Calculated properties

crystal & symmetry & functional & electron density of states mass [m_e] & effective density of conduction states at 300 K [per cm³] & distance to the next conduction band [eV] & hole mass [m_e] & hole density of states mass [m_e] & effective density of valence states at 300 K [per cm³] \\
\hline
C18H13ClN2O2 & P-1 & r2SCAN+rVV10 & 2.7 & 1.1e+20 & 0.11 & 4.0 & 5.3 & 3.1e+20 \\
C4H7NO2S & P212121 & r2SCAN+rVV10 & 5.3 & 3.1e+20 & 0.00 & 5.7 & 9.5 & 7.3e+20 \\